Task: estimate the r2SCAN meta-GGA result for Au<sub>3</sub>Ni<sub>4</sub> [No. 12].
Answer: Au-site bond length averaged over the 12 nearest neighbours 2.702 Å

Task: estimate the r2SCAN meta-GGA result for Au5Al2 [C2/c].
Answer: Au-site bond length averaged over the 12 nearest neighbours 2.926 Å